DFT results

cubic NiP₂ by DFT-PBEsol (remark: doubtful: differences from other cells or methods may come from unequal k-meshes, smearings or other settings) -> G_Hill 103.5 GPa, polycrystalline Young's modulus (Hill) 257.0 GPa, elastic stiffness coefficient c11 377.0 GPa, elastic stiffness coefficient c12 59.91 GPa, elastic stiffness coefficient c44 77.29 GPa
W7Ni in I4/mmm by EAM (force field) -> G_Hill 137.4 GPa, polycrystalline Young's modulus (Hill) 351.4 GPa, elastic stiffness coefficient c11 457.5 GPa, elastic stiffness coefficient c12 163.9 GPa, elastic stiffness coefficient c13 180.7 GPa, elastic stiffness coefficient c33 413.1 GPa
MnK₂Br₄ in I4/mmm, in the Rb₂MnBr₄ lattice by DFT-HSE06 -> G_Hill 7.04 GPa, polycrystalline Young's modulus (Hill) 17.80 GPa, elastic stiffness coefficient c11 27.91 GPa, elastic stiffness coefficient c12 5.35 GPa, elastic stiffness coefficient c13 6.99 GPa, elastic stiffness coefficient c33 19.45 GPa
Cd₂Ca₃AsP₃ in Cm by PET-OMAD-S (machine-learned potential) -> G_Hill 31.53 GPa, polycrystalline Young's modulus (Hill) 79.23 GPa, Voigt-Reuss-Hill Poisson ratio ν_VRH 0.256, polycrystalline longitudinal elastic wave velocity v_l 4.723 km s⁻¹, polycrystalline shear wave velocity 2.704 km s⁻¹, elastic-constant Debye temperature T_D 319.5 K